Computed values

r²SCAN+rVV10 run on La5AlS4 [I4/m] finished: EFG Vzz (Al) = 1.14 ×10²¹ V/m², η of the EFG at Al = 0.00, abs(CQ) for Al = 4.04 MHz, highest NQR transition frequency for Al = 1.21 MHz, EFG Vzz (S) = 0.51 ×10²¹ V/m², η of the EFG at S = 0.86
r²SCAN with spin–orbit coupling run on 6H-SiC [P63mc, No. 186] finished: energy separation of the spin-split valence bands = 0.00 meV, magnitude of the conduction-band spin splitting = 0.00 meV